AlBi2FeO6 (R3), Si(Al), 1/4 substitution / GGA-PBEsol / net spin magnetization integrated over the cell 19 μ_B / maximum site-projected spin moment 3.907 μ_B
MoSe2 (molybdenum diselenide), P(Se) in a sheet, with 7.14% phosphorus / GGA-PBEsol (remark: doubtful) / net spin magnetization integrated over the cell 1 μ_B / maximum site-projected spin moment 0.192 μ_B
AlN (aluminum nitride), Sn(Al), 1/24 substitution / GGA-PBEsol / net spin magnetization integrated over the cell 0.924 μ_B / maximum site-projected spin moment 0.175 μ_B
wurtzite aluminum phosphide, Pb(Al), 1/18 substitution / vdW-DF (remark: doubtful) / net spin magnetization integrated over the cell 0.499 μ_B / maximum site-projected spin moment 0.063 μ_B
MnTe2Zn (P-4m2), neutral Mn(Zn), 32-atom supercell / GGA-PBEsol / net spin magnetization integrated over the cell 5 μ_B / maximum site-projected spin moment 3.986 μ_B
Ba2NbO6Ru (P4/mmm), N(O) (next to 2 Nb), with 16.7% nitrogen / HSE (remark: doubtful) / net spin magnetization integrated over the cell 2.079 μ_B / maximum site-projected spin moment 1.464 μ_B
WMoS4 (P-6m2), neutral Mo interstitial, 24-atom cell / GGA-PBEsol (remark: doubtful) / net spin magnetization integrated over the cell 0.000 μ_B / maximum site-projected spin moment 0.000 μ_B
HfS5SeSn2 (P3m1), Sb(S) (site 1 of 5), with 5% antimony / PBE+D3(BJ) (remark: doubtful: the moment doesn't fit the electron count, so bands are partly filled on this k-mesh) / net spin magnetization integrated over the cell 0.555 μ_B / maximum site-projected spin moment 0.104 μ_B
Ta3NbO10 (Amm2), neutral Ta vacancy (site 2 of 3), 28-atom cell / GGA-PBE / net spin magnetization integrated over the cell 5 μ_B / maximum site-projected spin moment 1.159 μ_B
willemite-II silicon nitride (I-43d), neutral v(Si), 28-atom supercell / MS2 / net spin magnetization integrated over the cell 4 μ_B / maximum site-projected spin moment 0.491 μ_B
matlockite (PbFCl) (P4/nmm), In substituting for Pb, under -1.5% of biaxial strain in the (001) plane, 25% In / optB86b-vdW (remark: doubtful) / net spin magnetization integrated over the cell 0.061 μ_B / maximum site-projected spin moment 0.027 μ_B
S2Se2VW (P3m1), As(S) (next to 3 W), with 12.5% arsenic / HSE / net spin magnetization integrated over the cell 4.694 μ_B / maximum site-projected spin moment 1.059 μ_B
AlGe2SbTe5 (P3m1), I(Te) (next to 6 Ge), 1/20 substitution / LDA (remark: doubtful) / net spin magnetization integrated over the cell 0.004 μ_B / maximum site-projected spin moment 0.000 μ_B
ordered Mg0.25Zn0.75O (P3m1), In(Zn) (site 1 of 3), with 16.7% indium / HSE03 (remark: doubtful) / net spin magnetization integrated over the cell 0.440 μ_B / maximum site-projected spin moment 0.106 μ_B
ordered Ge1.5Si1.5N4 (R3), neutral v(Ge), 28-atom supercell / GGA-PBE / net spin magnetization integrated over the cell 3.999 μ_B
AsGa2N (P3m1), neutral v(N) (site 2 of 2), 32-atom supercell / GGA-PBE (remark: doubtful: the moment doesn't fit the electron count, so bands are partly filled on this k-mesh) / net spin magnetization integrated over the cell 0.629 μ_B / maximum site-projected spin moment 0.043 μ_B
matlockite-type BaClF, neutral H(i), 24-atom supercell / GGA-PBE / net spin magnetization integrated over the cell 1 μ_B
ordered MnS0.5Se0.5 (R-3m), neutral Se(Mn), 28-atom supercell / GGA-PBEsol (remark: doubtful: the moment doesn't fit the electron count, so bands are partly filled on this k-mesh) / net spin magnetization integrated over the cell 1.165 μ_B / maximum site-projected spin moment 3.845 μ_B
Al3As2GaSb2 (Pm), neutral v(Sb) (site 1 of 2), 32-atom supercell / HSEsol / net spin magnetization integrated over the cell 0.988 μ_B / maximum site-projected spin moment 0.212 μ_B
ordered MoS0.25Te1.75 (P3m1), neutral Te(i), 36-atom supercell / rev-vdW-DF2 (remark: doubtful) / net spin magnetization integrated over the cell 0.108 μ_B / maximum site-projected spin moment 0.039 μ_B
tetragonal barium titanate, neutral Ti(Ba), 40-atom supercell / GGA-PBEsol (remark: doubtful: the moment doesn't fit the electron count, so bands are partly filled on this k-mesh) / net spin magnetization integrated over the cell 1.042 μ_B / maximum site-projected spin moment 0.778 μ_B
AuCuO (Cmme), neutral Cu(i), 24-atom supercell / TPSS (remark: doubtful) / net spin magnetization integrated over the cell 0.005 μ_B / maximum site-projected spin moment 0.001 μ_B
monoclinic lanthanum niobate, neutral Cu(i), 24-atom supercell / GGA-PBEsol (remark: doubtful) / net spin magnetization integrated over the cell 0.001 μ_B / maximum site-projected spin moment 0.000 μ_B
AlAs3Ga2 (P-4m2), neutral v(As) (site 3 of 3), 24-atom supercell / vdW-DF2 (remark: doubtful) / net spin magnetization integrated over the cell 0.438 μ_B / maximum site-projected spin moment 0.076 μ_B
Mo2SSe2Te5W2 (Cm), Sb(Te) (site 4 of 5), 1/10 substitution / PBEsol0 (remark: doubtful) / net spin magnetization integrated over the cell 0.500 μ_B / maximum site-projected spin moment 0.117 μ_B
In6AlAs7 (I-4m2), neutral As vacancy (site 2 of 4), 28-atom cell / HSE06+D4 (remark: doubtful) / net spin magnetization integrated over the cell 0.228 μ_B / maximum site-projected spin moment 0.019 μ_B
B6N5P (P31m), neutral N(i), 36-atom supercell / GGA-PBEsol / net spin magnetization integrated over the cell 1 μ_B / maximum site-projected spin moment 0.203 μ_B
half-Heusler NiSbSc (F-43m), neutral Sc(Ni), 24-atom supercell / r²SCAN (remark: doubtful) / net spin magnetization integrated over the cell 0.407 μ_B / maximum site-projected spin moment 0.071 μ_B
GaF3 (R-3c), Cd substituting for Ga, 1 in 8 / PBEsol+U / net spin magnetization integrated over the cell 1 μ_B / maximum site-projected spin moment 0.150 μ_B
schafarzikite-type NiO4Sb2, neutral Cu(i), 28-atom supercell / PBEsol+U (remark: not the ground state; doubtful: the moment doesn't fit the electron count, so bands are partly filled on this k-mesh) / net spin magnetization integrated over the cell 7.667 μ_B / maximum site-projected spin moment 1.793 μ_B
BaO9Sr2Ti3 (P-3m1), Cl(O) (site 2 of 2), 1/18 substitution / r²SCAN (remark: doubtful) / net spin magnetization integrated over the cell 0.131 μ_B / maximum site-projected spin moment 0.044 μ_B
Mg3CdF8 (Pmmm), neutral F vacancy (site 2 of 4), 36-atom cell / GGA-PBEsol (remark: doubtful) / net spin magnetization integrated over the cell 0.332 μ_B / maximum site-projected spin moment 0.049 μ_B